Compound & Symmetry & Case & Functional & Remark & Result \\
\hline
trigonal Sr₃Pd₄Bi₂Sb₂ & P-3m1 & Sn incorporated on the Sb sublattice, x_Sn = 25% & DFT-HSE06 & - & average DOS within approximately ±0.4 eV of the Fermi level 0.331 states/eV per atom \\
rhombohedral TaSi₆C₇ & R3m & N incorporated on the C sublattice (site 2 of 7), x_N = 4.76% & DFT-r2SCAN & - & lattice parameter a 3.104 Å; lattice parameter c 54.53 Å; mean distance between the dopant and its 3 nearest neighbours 1.871 Å; relative change in volume per atom -0.539 % \\
tetragonal FeIrO₄ & I4₁md & neutral O monovacancy (next to 1 Fe and 2 Ir), 24 atoms per supercell & mBEEF & - & average DOS within approximately ±0.4 eV of the Fermi level 0.395 states/eV per atom; net μ_spin per cell 0.007 μ_B; highest spin moment of any atom 1.683 μ_B \\
(010) orthorhombic TiCoAl₄ surface & Amm2 & 3.9 Å thin film & DFT-HSE06 & - & average DOS within approximately ±0.2 eV of the Fermi level 0.485 states/eV per atom \\
tetragonal VZn₂Ga & P4/mmm & neutral antisite Zn on the Ga sublattice, 32 atoms per supercell & rMS-RPBEl & - & average DOS within approximately ±0.4 eV of the Fermi level 0.336 states/eV per atom \\
hexagonal AsSeCl & P6₃mc & free-standing 2D crystal, 2 layers thick & mTASK & - & calculated minimum direct band gap 1.228 eV \\
tetragonal Pt₂CuGa & I4/mmm & neutral antisite Cu on the Pt sublattice, 32-atom supercell, elemental reference states & SevenNet-0 (machine-learned potential) & - & formation enthalpy 0.64 eV \\
(110) tetragonal RuNi₄Al₅ surface & P4/mmm & 6.2 Å thin film & GAM & - & work function Φ 4.63 eV \\
tetragonal MoPd₂ & I4/mmm & neutral Mo monovacancy, 27 atoms per supercell & HSEsol & - & average DOS within approximately ±0.4 eV of the Fermi level 0.585 states/eV per atom \\
monoclinic K₂C₄N₄IBr & C2/m & - & DFT (LDA) & doubtful: it includes the strain energy of another functional's geometry & E_form 0.06 eV per atom \\
Sc3AlN2 & P63/mmc & O substituting for N, 1 in 16 & r2SCAN+rVV10 & doubtful: it includes the strain energy of another functional's geometry & substitutional energy -2.39 eV \\
Fe6BSi2 & P31m & neutral Si-on-Fe antisite (14-fold site), 27-atom cell, from the pure elements & DFT-HSE06 & doubtful: it includes the strain energy of another functional's geometry & formation enthalpy 1.60 eV \\